hydrogen-passivated Si₀.₅Ge₀.₅(100)-2×1 surface with a single H bonded to every dimer atom, etch step (*Ge)(*Si)(*SiH)GeH + HCl(g) → (*Ge)(*SiH)GeHCl + *SiH (HCl breaking the Ge-Si back bond), initial d(Ge–H) = 1.54 Å, d(Ge–Si) = 2.40 and 2.46 Å, d(Ge–Ge) = 2.44 Å at the reacting Ge, cleaved bond 2.40 Å, cell area 1.22 nm² by r²SCAN+rVV10 (remark: one random arrangement of the alloy) → final-state length of the newly formed Ge–Cl bond 2.19 angstrom, final-state length of the newly formed Si–H bond 1.48 angstrom